Task: estimate the r2SCAN result for an O atom (bonded to 2 In and 1 Ga; 2.82 Å from the defect) at an O vacancy (charge 0; the missing O was bonded to 3 In and 1 Zn; nearest metals In at 1.5 Å, In at 2.0 Å, In at 2.4 Å, Zn at 2.5 Å and Zn at 3.1 Å) in InGaZnO4 with an amorphous structure (remark: not checked against measurements; a learned potential made the glass; with the core hole its sign may differ).
Answer: O 1s binding energy shift in the initial-state approximation, relative to the O mean in the pristine film -0.03 eV and O 1s binding energy shift without final-state effects, relative to the same atom in the absence of the defect 0.14 eV